Relaxed structures from a DFT study of Ga on As's site next to N on As's site in GaAs (F-43m)

They can include metastable forms, forms that only their symmetry keeps from distorting, and reference structures, such as a clean host or a free molecule. Many lattices were held, and may come from another functional. Learned potentials proposed many of the starting structures, and made any amorphous part.

A supercell with the defect (30 As, 33 Ga and 1 N atoms, charge -1, net moment 1 μB), relaxed in r2SCAN:
64
Lattice="0 0 -11.3358 11.3362 0 0 0 -11.3362 0" pbc="T T T"
Ga 8.5 -8.498 -11.33
Ga 5.676 -5.664 -11.32
As 9.911 -7.022 -9.968
As 7.145 -4.251 -9.978
As 1.343 -4.241 -9.994
As 9.917 -1.486 -9.991
As 1.408 -9.92 -9.929
As 7.085 -9.922 -9.915
As 4.243 -7.093 -9.928
As 4.249 -1.418 -9.92
Ga 2.823 -11.322 -8.51
Ga 5.659 -8.499 -8.491
Ga 11.329 -8.478 -8.527
Ga 2.808 -5.657 -8.542
Ga 8.484 -5.661 -8.513
Ga 0.006 -2.817 -8.51
Ga 5.702 -2.834 -8.539
Ga 8.509 -0.031 -8.529
As 4.241 -9.915 -7.074
As 9.933 -9.93 -7.068
As 1.411 -7.064 -7.08
As 7.097 -7.084 -7.072
As 4.269 -4.243 -7.106
As 9.892 -4.23 -7.103
As 1.44 -1.417 -7.094
As 7.088 -1.419 -7.082
Ga 11.305 -5.622 -5.686
Ga 5.66 -0.001 -5.664
Ga 2.837 -8.482 -5.648
Ga 8.516 -8.474 -5.631
Ga 5.688 -5.672 -5.632
Ga 2.75 -2.915 -5.646
Ga 8.508 -2.81 -5.635
Ga 0.012 -0.058 -5.626
As 4.237 -1.442 -4.267
As 1.412 -9.919 -4.239
As 7.094 -9.919 -4.237
As 4.26 -7.078 -4.214
As 9.925 -7.003 -4.17
As 7.148 -4.252 -4.178
As 9.941 -1.488 -4.151
Ga 1.357 -4.243 -4.142
Ga 2.809 -5.613 -2.853
Ga 0.011 -8.479 -2.819
Ga 5.695 -8.478 -2.839
Ga 5.665 -2.832 -2.826
Ga 2.801 -0.051 -2.838
Ga 8.508 -0.013 -2.848
Ga 8.685 -5.466 -2.594
Ga 11.087 -3.204 -2.638
As 1.33 -1.503 -1.451
As 4.247 -9.928 -1.423
As 9.919 -9.919 -1.416
As 1.369 -7.012 -1.411
As 7.137 -7.033 -1.401
As 4.267 -4.262 -1.392
N 9.851 -4.282 -1.357
As 7.155 -1.481 -1.413
Ga 11.113 -5.471 -0.206
Ga 8.695 -3.059 -0.196
Ga 2.785 -8.478 -0.013
Ga 2.82 -2.82 -0.021
Ga 0.005 -0.023 -0.016
Ga 5.695 -0.034 -0.005

A supercell with the defect (30 As, 33 Ga and 1 N atoms, charge -1, net moment 1 μB), relaxed in HSE06:
64
Lattice="0 0 -11.3358 11.3362 0 0 0 -11.3362 0" pbc="T T T"
Ga 8.503 -8.498 -11.33
Ga 5.679 -5.665 -11.32
As 9.911 -7.021 -9.968
As 7.147 -4.251 -9.978
As 1.341 -4.243 -9.996
As 9.914 -1.487 -9.995
As 1.409 -9.922 -9.928
As 7.086 -9.922 -9.916
As 4.245 -7.094 -9.929
As 4.248 -1.418 -9.921
Ga 2.827 -11.322 -8.508
Ga 5.663 -8.5 -8.491
Ga 11.332 -8.477 -8.528
Ga 2.81 -5.657 -8.545
Ga 8.485 -5.661 -8.511
Ga 0.006 -2.815 -8.513
Ga 5.704 -2.834 -8.541
Ga 8.511 -0.03 -8.53
As 4.243 -9.913 -7.075
As 9.931 -9.926 -7.07
As 1.415 -7.066 -7.083
As 7.096 -7.083 -7.071
As 4.272 -4.245 -7.11
As 9.889 -4.223 -7.105
As 1.434 -1.412 -7.098
As 7.089 -1.418 -7.084
Ga 11.296 -5.63 -5.7
Ga 2.752 -2.912 -5.659
Ga 5.662 0 -5.663
Ga 2.84 -8.483 -5.647
Ga 8.516 -8.471 -5.628
Ga 5.687 -5.67 -5.629
Ga 8.507 -2.807 -5.631
Ga 0.009 -0.054 -5.625
As 4.234 -1.441 -4.271
As 1.412 -9.917 -4.239
As 7.095 -9.918 -4.238
As 4.262 -7.081 -4.213
As 9.925 -7 -4.168
As 7.149 -4.252 -4.177
Ga 1.361 -4.241 -4.134
As 9.939 -1.485 -4.148
Ga 0.013 -8.479 -2.818
Ga 5.697 -8.48 -2.836
Ga 2.816 -5.622 -2.841
Ga 5.664 -2.83 -2.828
Ga 2.798 -0.053 -2.837
Ga 8.507 -0.01 -2.845
Ga 8.687 -5.463 -2.592
Ga 11.072 -3.209 -2.631
As 1.324 -1.508 -1.453
As 4.245 -9.93 -1.423
As 9.92 -9.918 -1.416
As 1.365 -7.013 -1.403
As 7.14 -7.032 -1.403
As 4.271 -4.261 -1.39
N 9.845 -4.286 -1.355
As 7.155 -1.481 -1.413
Ga 11.107 -5.469 -0.208
Ga 8.695 -3.063 -0.199
Ga 2.785 -8.48 -0.01
Ga 2.82 -2.822 -0.021
Ga 0.007 -0.024 -0.016
Ga 5.696 -0.035 -0.005

A supercell with the defect (30 As, 33 Ga and 1 N atoms, charge -1, net moment 1 μB), relaxed in PBEsol:
64
Lattice="0 0 -11.3358 11.3362 0 0 0 -11.3362 0" pbc="T T T"
Ga 8.5 -8.5 -11.332
Ga 5.674 -5.662 -11.322
As 9.91 -7.021 -9.969
As 7.144 -4.25 -9.979
As 1.337 -4.236 -9.998
As 9.918 -1.49 -9.991
As 1.412 -9.922 -9.931
As 7.086 -9.922 -9.915
As 4.239 -7.089 -9.93
As 4.249 -1.418 -9.921
Ga 2.823 -11.324 -8.508
Ga 5.657 -8.498 -8.495
Ga 11.328 -8.482 -8.531
Ga 2.803 -5.653 -8.544
Ga 8.482 -5.662 -8.512
Ga 0.005 -2.817 -8.502
Ga 5.706 -2.832 -8.539
Ga 8.511 -0.032 -8.531
As 4.242 -9.914 -7.075
As 9.935 -9.933 -7.067
As 1.407 -7.063 -7.084
As 7.096 -7.085 -7.072
As 4.267 -4.237 -7.104
As 9.891 -4.234 -7.1
As 1.444 -1.42 -7.086
As 7.098 -1.423 -7.079
Ga 2.837 -8.478 -5.654
Ga 11.307 -5.622 -5.68
Ga 5.666 0 -5.669
Ga 8.516 -8.476 -5.631
Ga 5.687 -5.67 -5.632
Ga 2.753 -2.915 -5.635
Ga 8.517 -2.812 -5.625
Ga 0.014 -0.059 -5.62
As 4.239 -1.436 -4.268
As 1.413 -9.911 -4.241
As 7.095 -9.92 -4.236
As 4.255 -7.074 -4.215
As 9.919 -7.002 -4.17
As 7.149 -4.255 -4.175
Ga 1.347 -4.247 -4.151
As 9.956 -1.496 -4.137
Ga 2.806 -5.608 -2.857
Ga 0.008 -8.477 -2.82
Ga 5.696 -8.475 -2.842
Ga 5.667 -2.829 -2.827
Ga 2.799 -0.046 -2.839
Ga 8.511 -0.015 -2.849
Ga 8.689 -5.466 -2.589
Ga 11.085 -3.227 -2.627
As 1.324 -1.506 -1.463
As 4.247 -9.923 -1.425
As 9.921 -9.92 -1.416
As 1.365 -7.002 -1.415
As 7.136 -7.032 -1.402
As 4.264 -4.259 -1.396
N 9.846 -4.286 -1.354
As 7.16 -1.482 -1.408
Ga 11.106 -5.468 -0.21
Ga 8.699 -3.067 -0.196
Ga 2.781 -8.474 -0.017
Ga 2.818 -2.816 -0.025
Ga 0.006 -0.027 -0.017
Ga 5.695 -0.035 -0.006

A supercell with the defect (30 As, 33 Ga and 1 N atoms, charge -1, net moment 1 μB), relaxed in RPBE:
64
Lattice="0 0 -11.3358 11.3362 0 0 0 -11.3362 0" pbc="T T T"
Ga 8.501 -8.499 -11.331
Ga 5.673 -5.667 -11.32
As 9.916 -7.024 -9.966
As 1.34 -4.241 -9.997
As 7.143 -4.25 -9.978
As 9.915 -1.488 -9.992
As 1.408 -9.924 -9.93
As 7.086 -9.922 -9.915
As 4.239 -7.096 -9.929
As 4.248 -1.417 -9.92
Ga 2.827 -11.32 -8.508
Ga 5.662 -8.497 -8.494
Ga 11.328 -8.481 -8.526
Ga 2.805 -5.653 -8.546
Ga 8.483 -5.663 -8.511
Ga 0.008 -2.815 -8.504
Ga 5.707 -2.833 -8.54
Ga 8.516 -0.03 -8.531
As 4.243 -9.909 -7.074
As 9.935 -9.933 -7.064
As 1.408 -7.061 -7.082
As 7.098 -7.085 -7.07
As 4.271 -4.242 -7.108
As 9.888 -4.227 -7.102
As 1.446 -1.417 -7.088
As 7.096 -1.42 -7.08
Ga 5.665 -11.335 -5.669
Ga 2.837 -8.474 -5.652
Ga 11.303 -5.617 -5.685
Ga 8.52 -8.474 -5.628
Ga 5.687 -5.669 -5.631
Ga 2.755 -2.921 -5.645
Ga 8.515 -2.806 -5.624
Ga 0.013 -0.059 -5.62
As 4.236 -1.439 -4.274
As 1.414 -9.91 -4.241
As 7.095 -9.921 -4.237
As 4.256 -7.075 -4.212
As 9.919 -7 -4.171
As 7.148 -4.256 -4.177
Ga 1.35 -4.242 -4.152
As 9.96 -1.495 -4.135
Ga 2.809 -5.606 -2.854
Ga 0.011 -8.475 -2.82
Ga 5.693 -8.481 -2.837
Ga 5.665 -2.826 -2.829
Ga 2.797 -0.051 -2.841
Ga 8.511 -0.013 -2.848
Ga 8.68 -5.471 -2.595
Ga 11.082 -3.224 -2.63
As 1.319 -1.511 -1.471
As 4.243 -9.931 -1.424
As 9.921 -9.919 -1.417
As 1.369 -7.002 -1.41
As 7.133 -7.036 -1.406
As 4.267 -4.258 -1.394
N 9.842 -4.289 -1.35
As 7.158 -1.48 -1.407
Ga 11.111 -5.475 -0.203
Ga 8.691 -3.059 -0.19
Ga 2.78 -8.479 -0.018
Ga 2.816 -2.814 -0.026
Ga 0.007 -0.028 -0.02
Ga 5.695 -0.035 -0.007
